compound; symmetry; system; functional; remark; surface energy [J/m2]
orthorhombic Ge2 Pb1 Si1 (010); Pmn21, orthorhombic; film 8.5 angstroms in thickness; r²SCAN+SOC; doubtful: it includes the strain energy of another functional's geometry; 0.66
MnP-type platinum monogermanide (100); Pnma, orthorhombic; film 5.7 angstroms in thickness; DFT (LDA); -; 1.64
tetragonal Ga1 Se1 Te1 Tl1 (100); P4/mbm, tetragonal; film 12.7 angstroms in thickness; PET-OMat-S (machine-learned potential); -; 0.11
CuPt-ordered GaAlAs2 (11-20); -; film 8.0 angstroms in thickness; PET-OMat-S (machine-learned potential); -; 0.63
GaIn2PAs2; I-4m2; (100) surface, 6.3 Å film; DFT-PBE; -; 0.56
ZrSi2; Fddd; (001) surface, 6.7 Å film; DFT-PBEsol; -; 1.91
CdSnPBi; R3m; (11-20) surface, 4.5 Å film; PET-MAD-S 1.6 (machine-learned potential); -; 0.42
orthorhombic N2 Ti1 Zr1 (010); Pmmn, orthorhombic; film 8.9 angstroms in thickness; MACE-MPA-0 (machine-learned potential); -; 1.30